First-principles data

formula	system	theory	nearest-neighbour C_ads–Rh_surf distance [Å]	adsorbate C–C bond length [Å]	C–H bond length in the adsorbate [Å]
CHC on CO-precovered Rh(111) (6.0 CO/nm²)	slab area 1.01 × 10⁻¹⁴ cm² per cell	rev-vdW-DF2	1.93	1.37	1.09